| compound | symmetry | system | functional | remark | result |
|---|---|---|---|---|---|
| amorphous InGaZnO4 with a low mass density of 4.75 g cm⁻³ | - | O atom (neighbours Ga at 1.83 Å (which has 4 O), Ga at 1.84 Å (4 O), Zn at 2.03 Å (4 O)), defect-free, melt-quenched sample 2, broadened by 1 eV, energy scale aligned to the experimental peak of ZnO | r²SCAN with half a core hole | such values missed their lab check; a learned potential made the glass | onset of the O K-edge absorption (where the cross-section reaches 0.25 Mb) 532.85 eV; centroid of the O K-edge absorption (over 528 to 548 eV) 538.93 eV; peak energy of the O K-edge absorption (the only peak) 536.7 eV |
| a-Al2O3 with an OH site density of 7.2 sites/nm² | - | reaction O-H* + MoOCl4 → O-MoOCl3* + HCl at a full inhibitor layer of (dimethylamino)trimethylsilane (bound by SiMe3(NMe2) + H* → SiC3H9* + C2H7N; 2.7 per nm²), 1.11 nm² periodic slab, gas held at 10 Pa | transition-state theory on HSE06-D3(BJ)//r²SCAN+rVV10 | not checked against measurements; one patch of a glass that a learned potential made; the slab has a lower form; with estimated vibrations | log10 of the net rate per site in s⁻¹, ignoring competing reactions (250 °C) -5.7; log10 of the net rate per site in s⁻¹, ignoring competing reactions (400 °C) -4.6; log10 of the net rate per site in s⁻¹, ignoring competing reactions (550 °C) -3.8 |
| monoclinic (P21/c) ZrO2 with Sr on 3.12% of the cation sites and compensating vacancies on 1.56% of the O sites | - | clamped to the polar phase's (001) plane at +3% biaxial strain, in its own lowest orientation, one quasi-random Zr31SrO63 cell | r2SCAN meta-GGA | not checked against measurements | computed band gap (counting any defect levels) 4.21 eV |
| amorphous phase of In-Ga-Zn-O with 1:2:1 cation stoichiometry | - | O atom (bonded to 2 Ga and 1 Zn; 3.08 Å from the defect) at interstitial H (charge -1; as H on metal; nearest metals Ga at 1.6 Å, Ga at 2.4 Å, Ga at 2.7 Å, Ga at 2.8 Å and Zn at 3.4 Å) | r2SCAN meta-GGA | not checked against measurements; a learned potential made the glass; usually not the lowest form at this charge; without the cell's charged background, about 0.2 eV higher per unit of positive charge; with the core hole its sign may differ | initial-state O 1s binding-energy shift (relative to its element's mean in the defect-free film) 0.10 eV; initial-state O 1s binding-energy shift (relative to the same atom without the defect) -0.03 eV |
| 3C-SiC | F-43m | Se on C's site, charge +2, no free-carrier scattering, 1e20 defects/cm³ | r²SCAN + T-matrix and Boltzmann transport | this method missed its lab check on dopants that give free carriers; the defect's scattering is probably a little low | mean phonon-defect scattering rate (2 THz) 0.51 ns⁻¹; mean phonon-defect scattering rate (3 THz) 3.9 ns⁻¹; mean phonon-defect scattering rate (4 THz) 28 ns⁻¹; mean phonon-defect scattering rate (6 THz) 300 ns⁻¹; mean phonon-defect scattering rate (8 THz) 100 ns⁻¹; mean phonon-defect scattering rate (12 THz) 99 ns⁻¹ |
| fully strained Al0.25Ga0.75N epilayer on GaN(0001) | - | Ga atom (bonded to 1 H at 1.83 Å and 4 N at 1.99 to 2.04 Å; bonded to the added H; 6.1 Å into the Al0.25Ga0.75N from the interface at the N face (000-1) of GaN) at interstitial H (charge -1; 5.4 Å into the Al0.25Ga0.75N from the interface at the N face (000-1) of GaN) in a stack | r²SCAN ΔSCF on HSE06 geometries | atoms' shifts narrowly missed their lab check; one small model of the interface; the alloy is an ordered stand-in | core-level Ga 2p binding-energy shift (relative to the same atom without the defect) -0.72 eV |
| gallium phosphide (GaP) | F-43m | slip by 1/2[1-10] on the (111) plane, slip between the widely spaced atomic planes (shuffle) | r2SCAN meta-GGA | - | slip vector length 3.855 Å |
| silicon (Si) | Fd-3m | (111) biaxial tension, equal in-plane strains, zero out-of-plane normal stress | r2SCAN meta-GGA | - | biaxial modulus (at small strain) 233 GPa |